Ga5P4As (R3m)
functional: PBEsol
remark: without LO-TO splitting
highest phonon wavenumber at q = 0 (without LO–TO splitting): 378 cm^-1

TaRhAgCu (F-43m)
functional: PBEsol
remark: without LO-TO splitting
highest phonon wavenumber at q = 0 (without LO–TO splitting): 189 cm^-1

Pb4Hg2S3Se3 (C2/m)
functional: MACE-MPA-0 (machine-learned potential)
remark: without LO-TO splitting
highest phonon wavenumber at q = 0 (without LO–TO splitting): 187 cm^-1

FeGaGe (F-43m)
functional: HSE06
remark: doubtful: a missing or small moment may come from starting with too little spin, or none; without LO-TO splitting
highest phonon wavenumber at q = 0 (without LO–TO splitting): 224 cm^-1

In6P4SbAs (Cm), +1.5% biaxial strain in the (010) plane
functional: r2SCAN
remark: without LO-TO splitting
highest phonon wavenumber at q = 0 (without LO–TO splitting): 311 cm^-1

LaFI2 (P6_3/mmc)
functional: r²SCAN+D3(BJ)
remark: without LO-TO splitting
highest phonon wavenumber at q = 0 (without LO–TO splitting): 265 cm^-1

CsYHgBr6 (P312), pressurized to 3 GPa
functional: r2SCAN
remark: without LO-TO splitting
highest phonon wavenumber at q = 0 (without LO–TO splitting): 214 cm^-1

LaHf2CoIr (Cmcm)
functional: MACE-MPA-0 (machine-learned potential)
remark: without LO-TO splitting
highest phonon wavenumber at q = 0 (without LO–TO splitting): 158 cm^-1

BaRh2Ga (R-3m)
functional: PET-OMAD-S (machine-learned potential)
remark: without LO-TO splitting
highest phonon wavenumber at q = 0 (without LO–TO splitting): 223 cm^-1

Mg4Pt3AuGa2 (C2), +2% biaxial strain parallel to (001)
functional: PBEsol
remark: without LO-TO splitting
highest phonon wavenumber at q = 0 (without LO–TO splitting): 281 cm^-1

In3AlSb4 (Pm)
functional: PBEsol
remark: without LO-TO splitting
highest phonon wavenumber at q = 0 (without LO–TO splitting): 295 cm^-1

rutile NbO2 (P42/mnm), on the lattice of MoO2
functional: r2SCAN
remark: without LO-TO splitting
highest phonon wavenumber at q = 0 (without LO–TO splitting): 659 cm^-1